transition-state theory on optB88-vdW//r²SCAN+rVV10 gives the reaction [C4H10N]* + HfCp(NMe2)3 → NMe2* + [C4H10N]Hf(C5H5)(NMe2)2 (HfCp(NMe2)3 = (cyclopentadienyl)tris(dimethylamido)hafnium) at a full inhibitor layer of butylamine (bound by BuNH2 → C4H10N* + ½ H2; 6.1 per nm²), less one molecule per cell, on bare Cu(111) (1.48 nm² cell, gas at 10 Pa) (remark: not checked against measurements; a higher saddle may lie on the way; an inhibitor lifts off the surface, over an unknown barrier; from a constrained structure, not a true saddle; includes a rearrangement of the surface; the top may be a constrained point on the way into the layer; with estimated vibrations) a base-10 logarithm of the per-site net rate in s⁻¹ at 150 °C, assuming no competing reactions of -24.1, a base-10 logarithm of the per-site net rate in s⁻¹ at 250 °C, assuming no competing reactions of -20.0 and a base-10 logarithm of the per-site net rate in s⁻¹ at 350 °C, assuming no competing reactions of -17.2.

detailed balance with unit sticking on rev-vdW-DF2 gives SiCl3N(CH3)2 on Ni-terminated delta-Ni2Si(100) (axes b < a < c) (remark: this method missed its lab check on binding energies) a common logarithm of the desorption rate coefficient k_des in s⁻¹ at 200 °C of 4.2, a common logarithm of the desorption rate coefficient k_des in s⁻¹ at 300 °C of 6.7 and a common logarithm of the desorption rate coefficient k_des in s⁻¹ at 400 °C of 8.4.

rev-vdW-DF2//r²SCAN+rVV10 predicts that the reaction 1/2 Cl2(g) → Cl(surface) on O-precovered Mo(110) (θ_O = 0.5 ML, 2×1, threefold hollows) after Cl adsorption to a coverage of 7.2 nm⁻² (in-plane supercell area: 1.12 nm2) (remark: r2SCAN+rVV10 missed its lab check; a rebuilt layer, which a real surface needn't reach) has a mean ΔE_rxn from zero up to this coverage of -1.94 eV and a mean reaction energy between 3.6 nm⁻² and this coverage of -1.44 eV.

HSE06 hybrid DFT gives near-interface oxygen vacancy in a-Al2O3/a-In3GaZn2O8 (3-coordinated site (all Al) in amorphous Al2O3, 4.2 Å away from interface 1) (remark: one site in one model; not converged with the cell's size; a lower structure may be missing; this method missed its lab check) an effective correlation energy U_eff at charge state +1 of -0.32 eV.

PBEsol (partly with r²SCAN force constants) + T-matrix and Boltzmann transport gives a vacancy on O's site in monoclinic Ga2O3 (1×10²⁰ cm⁻³ of +2 charged defects on 4-coordinated O sites, excluding scattering by free electrons and holes, mean over crystal directions) (remark: the same calculation in r2SCAN missed its lab check on dopants that give free carriers; the defect's scattering is probably a little low; probably a little high, from the phonon mesh; a lower structure may have been missed; this charge state may not be the stable one) a relative decrease in lattice thermal conductivity κ_L at 300 K of 18 % and a defect-induced thermal resistivity at 300 K of 13 m K/kW.

RPBE//rev-vdW-DF2 predicts that CCHCHCCHC* → CCHCHC* + CHC* on Ni(111) (remark: the barrier may be too low, as DFT didn't follow the whole path) has a barrier height from the adsorbed reactant to the transition state of 1.22 eV.

r²SCAN+rVV10//rev-vdW-DF2 gives MoO2Cl2 adsorbed on Si-terminated tetragonal MoSi2(112) precovered with 16.9 Si per nm² (1.24 nm² cell) (remark: the same calculation in rev-vdW-DF2 missed its lab check on clean surfaces; the surface itself rearranges; the layer rearranges into a lower form than its reference; the layer has a lower arrangement that the search missed) a chemisorption or physisorption energy (negative if bound) of -2.72 eV.

a collision-limit estimate on r²SCAN-D4//PBE0-D3(BJ) gives the gas-phase reaction GaEt3(SMe2) → GaEt3 + Me2S (remark: not checked against measurements) a log10 of the upper-bound first-order rate constant (s⁻¹) in the high-pressure limit at 200 °C of 11.9 and a log10 of the upper-bound first-order rate constant (s⁻¹) in the high-pressure limit at 300 °C of 12.9.

r²SCAN on r²SCAN+rVV10 geometries predicts that Hf_Al at the 180° (10-10) domain wall in wurtzite AlN (zigzag polarity inversion boundary (IDB*), -2% biaxial strain normal to [0001], defect charge +1 e, one defect for every 92 Å² of boundary) (remark: not checked against measurements; uncorrected for its images' field, which can attract the wall) has a defect binding energy at the domain wall, where positive values favor binding of 0.013 eV and an absolute energy difference between the two domains of 0.000 eV.

rev-vdW-DF2 gives Ru(EtCp)(dmpd) adsorbed on Ru(10-15) (dmpd: 2,4-dimethylpentadienyl) a shortest bond between an Ru atom of the adsorbate and an Ru atom of the surface of 2.48 angstrom, a shortest C–Ru bond length between adsorbate and surface of 2.13 angstrom, a longest C–C bond in the adsorbed species of 1.53 angstrom, a longest intra-adsorbate Ru-C bond length of 2.43 angstrom, a d(Ru–H) in the adsorbate of 1.96 angstrom and a d(C–H) in the adsorbate of 1.14 angstrom.

HSE06 on r²SCAN geometries predicts that an In atom (neighbours O at 2.13, 2.16, 2.17, 2.17, 2.18 and 2.20 Å; nearest metal In at 3.09 Å; 4.69 Å from the defect) at an O vacancy (charge +1; the missing O was bonded to 3 In and 1 Ga; nearest metals In at 2.0 Å, In at 2.1 Å, In at 2.4 Å, Ga at 2.4 Å and Ga at 2.9 Å) in amorphous InGaZnO4 (remark: a learned potential made the glass; this form is never the stable one in HSE06) has an integrated s spin density within the atom's PAW sphere of 0.003 electrons, a p spin population ρ_p inside the atom's PAW sphere of 0.002 electrons and a d contribution to the atomic spin moment inside the PAW sphere of 0.001 electrons.

RPBE predicts that O diffusion along the coincidence interface of Mo(110) with Ta-terminated WC-type TaN(0001) (15:14 heterointerface supercell, azimuthal angle 0.4°, misfit strain of 1.4% and -0.7% accommodated in TaN) (remark: the same calculation in r2SCAN missed its lab check; an idealized interface; the saddle lies below the minimum in this method, so it's no true barrier) has an activation energy in the easiest direction minus the bulk value of 1.64 eV and an activation energy of the triple product sδD_gb minus that of bulk diffusion (easiest direction) of -0.69 eV.